At the HSE06 hybrid DFT level, a Sr-for-Hf substitution complexed with a Ti-for-Hf substitution (SrHf–TiHf) in m-HfO₂ (charge -1, spin 1/2, about C1 symmetry, nucleus: Ti with 6 O at 1.84 to 2.17 Å, part of the defect, 2.85 Å from the atom with the most spin) (remark: not checked against measurements; this charge is never the stable one) shows a quadrupole coupling eQVzz/h of ⁴⁷Ti of -22.4 MHz and a field-gradient asymmetry η of 0.29.
According to DD-PBE0 on HSE06 geometries, Ta on Ti's site in rutile TiO2 (space group P42/mnm) (charge 0, spin 1/2, about C2v symmetry, nucleus: Ti with 6 O at 1.92 to 2.00 Å, 3.56 Å from the atom with the most spin, mean of 2 alike) (remark: not checked against measurements; the defect's images may have set the spin's place) has a quadrupole coupling eQVzz/h of ⁴⁷Ti of -13.7 MHz.